Within r2SCAN+rVV10//rev-vdW-DF2, the reaction HCOOH* → HCOO* + H* on Ir(111) precovered with 1.9 acac per nm² (1.61 nm² cell, acac: acetylacetonate) (remark: not checked against measurements) is found to have a reaction energy relative to isolated adsorbed species, without coadsorbate interactions of -0.84 eV.
Within optB88-vdW//rev-vdW-DF2, loss of one N atom from adsorbed CH₂N to the surface, forming CH₂* and N*, on Al-terminated NiAl(100) (remark: not checked against measurements) is found to have a reaction energy relative to isolated adsorbed species, without coadsorbate interactions of -1.10 eV.
the Rh(100)-mediated conversion of the BOC(CH₃)(CHC(CH₃)(O)) adsorbate to acetylacetonate and B adspecies (acac: acetylacetonate) was studied in RPBE//rev-vdW-DF2 (remark: not checked against measurements), where its reaction energy relative to isolated adsorbed species, without coadsorbate interactions equals 0.21 eV.
Within rev-vdW-DF2, dissociation of adsorbed CuI into Cu and I on the Al-terminated (001) surface of θ-CuAl₂ at a C₂H₅ precoverage of 6.2 nm⁻² (1.46 nm² cell) (remark: this method puts whole depositions too far uphill; the surface itself rearranges; the layer rearranges into a higher form than its reference, and a lower one may exist; the layer rearranges into a lower form than its reference; an adsorbed atom has sunk below the surface; the layer has a lower arrangement that the search missed) is found to have a reaction energy relative to isolated adsorbed species, without coadsorbate interactions of -0.10 eV.
the surface dissociation step RuH₂* + * → RuH* + H* on Al/Ru-terminated RuAl(110) was studied in r2SCAN+rVV10//rev-vdW-DF2 (remark: this method puts whole depositions too far uphill; the energy of spin polarization is rev-vdW-DF2's; the slab's lower magnetic state isn't used), where its reaction energy relative to isolated adsorbed species, without coadsorbate interactions equals -0.37 eV.
Within rev-vdW-DF2//r2SCAN+rVV10, the etch step (*O)SiF3 + HF(g) + NH3(g) → *OH + NH3(g) + SiF4(g) (HF breaking the last Si-O back bond, with NH3 as the proton's relay; once the site has reacted with 2 HF) on amorphous SiO2 with 4.1 OH per nm² (at a site where one Si atom starts bonded to F at 1.57, F at 1.57, F at 1.57, O at 1.59 Å, 1.45 nm² cell) (remark: not checked against measurements; a structure isn't fully relaxed; one patch of a glass that a learned potential made; one site of one small amorphous model; the surface is metastable, as it has a lower form) is found to have a reaction energy from the separated reactants to the separated products of -0.07 eV, a ΔE_rxn (separated reactants → separated products, most favourable site found) of -0.11 eV and an energy of the adsorbed products relative to the separated reactants, before desorption of -0.89 eV.
The reaction O-H* + (O)2Ti(OiPr)2* → (O)3Ti(OiPr)* + iPrOH (later ligand exchange; following O-H* + Ti(OiPr)4 → O-Ti(OiPr)3* + iPrOH and then O-H* + O-Ti(OiPr)3* → (O)2Ti(OiPr)2* + iPrOH; the grafted Ti is bonded to two O and one OH of the surface) on hydroxylated α-Al₂O₃(0001), with 15.3 bridging OH per nm² (1.37 nm² cell) was studied in HSE06-D3(BJ)//r2SCAN+rVV10 (remark: not checked against measurements), where its E(separated products) − E(initial state) equals 0.63 eV, its E_adsorbed products − E_reactants, before desorption equals 0.21 eV and its energy change on desorption of the product molecule (adsorbed → gas) equals 0.42 eV.
Hf(NH)I* dissociation into HfI* and NH* on the Hf/N-terminated HfN(100) surface was studied in r2SCAN+rVV10//rev-vdW-DF2 (remark: this method puts whole depositions too far uphill), where its reaction energy relative to isolated adsorbed species, without coadsorbate interactions equals 2.26 eV.
Within rev-vdW-DF2, the reaction Ru(chd)(CO)3* → Ru(chd)(CO)2* + CO* on Ru(10-11) (chd: 1,3-cyclohexadiene) (remark: this method puts whole depositions too far uphill) is found to have a reaction energy relative to isolated adsorbed species, without coadsorbate interactions of -0.57 eV.
Within rev-vdW-DF2 on r2SCAN+rVV10 geometries, the reaction Al-O + NH3 → Al-NH2 + H-O of one molecule with one Al-O bond in glassy Al₂SiO₅ (mean over 2 typical bonds) (remark: the same calculation in r2SCAN+rVV10 missed its lab check on reaction energies; a learned potential made the glass; the search is unsure in glasses with a metal; at some sites the attacked bond doesn't fully break) is found to have a reaction energy relative to the gas-phase molecule and the pristine glass (negative = exothermic) of 1.93 eV.
Within rev-vdW-DF2, the reaction cyclo[CH(O)CH2CH2CHCHCH2CH2CH]* → cyclo[C(O)CH2CH2CHCHCH2CH2CH]* + H* on Pt(111) (remark: not checked against measurements) is found to have a reaction energy relative to isolated adsorbed species, without coadsorbate interactions of -0.88 eV.
Within rev-vdW-DF2//r2SCAN+rVV10, the etch step *AsH + HBr(g) → Br (on 1 Ga) + *AsH-H (HBr splitting its H-Br bond; once the site has reacted with 1 HBr) on clean GaAs(110) surface (1.35 nm² cell) (remark: not checked against measurements) is found to have a reaction energy from separated reactants to product of -0.53 eV.